Q: What does r²SCAN+rVV10 give for YTeS (Cmcm)?
A: The net moment is 0.00 μB/atom.

Task: estimate the DFT-r2SCAN result for the monoclinic Hf₂Cr₂C₃(31-1) surface (C2/m, monoclinic).
Answer: work function 3.87 eV

Q: What does DFT-r2SCAN give for tetragonal SmRuGe (P4/nmm, tetragonal)?
A: The energy of formation is -0.75 eV/atom.

Q: What does DFT-r2SCAN give for monoclinic Sc₅CO₅ (C2/m, monoclinic)?
A: The bulk modulus is 171 GPa.

Q: What does r²SCAN+D4 give for the rhombohedral antimony triselenide(0001) surface?
A: The surface energy is 0.13 J/m2.

Q: What does Boltzmann equation in r²SCAN give for half-Heusler TiPdSn (F-43m, cubic)?
A: The share of the lattice thermal conductivity that is tunnelling between modes at 300 K by the Boltzmann equation in r2SCAN is 0.49 %, the ratio of the best direction's lattice thermal conductivity to the worst's at 300 K by the Boltzmann equation in r2SCAN is 1.00, the lattice thermal conductivity in its worst direction at 300 K by the Boltzmann equation in r2SCAN is 14.53 W/(m K), the mean width of the phonons, as a share of their frequency, at 300 K by the Boltzmann equation in r2SCAN is 0.57 % and the mean lattice thermal conductivity at 300 K by the Boltzmann equation in r2SCAN is 14.53 W/(m K).

Q: What does r²SCAN+rVV10 give for cubic ordered GaSb₀.₇₅As₀.₂₅ (P-43m, cubic)?
A: The lattice thermal conductivity along a at 300 K by the Boltzmann equation in r2SCAN is 25.83 W/(m K), the lattice thermal conductivity along b at 300 K by the Boltzmann equation in r2SCAN is 25.83 W/(m K), the lattice thermal conductivity along c at 300 K by the Boltzmann equation in r2SCAN is 25.83 W/(m K), the free path beyond which half of the heat is carried at 300 K by the Boltzmann equation in r2SCAN is 284.5 nm, the mean lattice thermal conductivity with one isotope of each element at 300 K by the Boltzmann equation in r2SCAN is 26.28 W/(m K) and the share of the heat-carrying phonons' scattering that is by four-phonon collisions at 300 K by the Boltzmann equation in r2SCAN is 14.0 %.
Experimentally, GaSb0.75As0.25 (alloy, F-43m) has a thermal conductivity of 0.058 W/(cm K), or 5.8 W/(m K) (ceramic, 300 K, total, hot pressed).

Q: What does DFT-HSE06 give for tetragonal Ag₂MgSiO₄ (I-4, tetragonal)?
A: The computed least direct gap is 2.81 eV.